{"formula": "uncoated beta-Mo2N(001)", "case": "ordered monolayer of the thiol C4H10S (R-SH → RS* + ½ H2, R = butyl), 1-molecule cell, 5.54 molecules/nm²", "xc": "optB88-vdW on rev-vdW-DF2 geometries", "remark": "not checked against measurements; r2SCAN+rVV10's magnetism here may be an artefact; noisy by about 0.05 eV", "work function of the uncoated surface [eV]": 4.15}
{"formula": "clean Ir(111)", "case": "ordered monolayer of the phosphonic acid C11H25O3P (R-PO(OH)2 → RPO3H* + ½ H2, R = undecyl), 2-molecule cell, 4.49 molecules/nm²", "xc": "optB88-vdW on rev-vdW-DF2 geometries", "remark": "not checked against measurements; noisy by about 0.05 eV", "work function of the uncoated surface [eV]": 5.77}
{"formula": "unmodified RuO2 (110) surface", "case": "ordered monolayer of the carboxylic acid C9H18O2 (R-COOH → RCOO* + H*, R = octyl, H* on a surface anion), 2-molecule cell, 5.1 molecules/nm²", "xc": "r2SCAN+rVV10 on rev-vdW-DF2 geometries", "remark": "not checked against measurements; r2SCAN+rVV10's magnetism here may be an artefact", "work function of the uncoated surface [eV]": 5.61}
{"formula": "clean Ta(110)", "case": "ordered monolayer of the carboxylic acid C7H5F9O2 (R-COOH → RCOO* + ½ H2, R = 1H,1H,2H,2H-perfluorohexyl), 2-molecule cell, 3.72 molecules/nm²", "xc": "r2SCAN+rVV10 on rev-vdW-DF2 geometries", "remark": "not checked against measurements", "work function of the uncoated surface [eV]": 5.01}
{"formula": "clean Ru(10-10)", "case": "ordered monolayer of the phosphonic acid C4H11O3P (R-PO(OH)2 → RPO3H* + ½ H2, R = butyl), 2-molecule cell, 3.49 molecules/nm²", "xc": "optB88-vdW on rev-vdW-DF2 geometries", "remark": "not checked against measurements; noisy by about 0.05 eV", "work function of the uncoated surface [eV]": 5.04}
{"formula": "bare WC(0001), ending in W", "case": "ordered monolayer of the thiol C10H5F17S (R-SH → RS* + ½ H2, R = 1H,1H,2H,2H-perfluorodecyl), 2.73 molecules per nm², 1 per cell", "xc": "optB88-vdW on rev-vdW-DF2 geometries", "remark": "not checked against measurements; noisy by about 0.05 eV", "work function of the uncoated surface [eV]": 5.08}
{"formula": "clean Cu(110)", "case": "ordered monolayer of the amine C4H11N (R-NH2 → RNH2*, R = butyl), 1-molecule cell, 3.72 molecules/nm²", "xc": "BEEF-vdW on rev-vdW-DF2 geometries", "remark": "not checked against measurements", "work function of the uncoated surface [eV]": 4.66}
{"formula": "unmodified TiN (100) surface", "case": "ordered monolayer of the thiol C11H25NS (R-SH → RS* + ½ H2, R = 11-aminoundecyl), 2-molecule cell, 3.2 molecules/nm²", "xc": "optB88-vdW on rev-vdW-DF2 geometries", "remark": "not checked against measurements; noisy by about 0.05 eV", "work function of the uncoated surface [eV]": 3.19}
{"formula": "clean Al(111)", "case": "ordered monolayer of the thiol C12H26S (R-SH → RS* + ½ H2, R = dodecyl), 2-molecule cell, 4.15 molecules/nm²", "xc": "optB88-vdW on rev-vdW-DF2 geometries", "remark": "not checked against measurements; noisy by about 0.05 eV", "work function of the uncoated surface [eV]": 4.21}
{"formula": "tetragonal W2N of β-Mo2N type, bare (001) surface", "case": "ordered monolayer of the carboxylic acid C7H6O2 (R-COOH → RCOO* + ½ H2, R = phenyl), 2-molecule cell, 3.64 molecules/nm²", "xc": "rev-vdW-DF2", "remark": "not checked against measurements", "work function of the uncoated surface [eV]": 4.23}
{"formula": "clean Ag(111)", "case": "ordered monolayer of the amine C10H6F17N (R-NH2 → RNH2*, R = 1H,1H,2H,2H-perfluorodecyl), 1-molecule cell, 2.78 molecules/nm²", "xc": "optB88-vdW on rev-vdW-DF2 geometries", "remark": "not checked against measurements; noisy by about 0.05 eV", "work function of the uncoated surface [eV]": 4.79}
{"formula": "clean Au(111)", "case": "ordered monolayer of the phosphonic acid C11H26NO3P (R-PO(OH)2 → RPO3H* + ½ H2, R = 11-aminoundecyl), 1-molecule cell, 4.58 molecules/nm²", "xc": "optB88-vdW on rev-vdW-DF2 geometries", "remark": "not checked against measurements; noisy by about 0.05 eV; without the herringbone reconstruction", "work function of the uncoated surface [eV]": 5.46}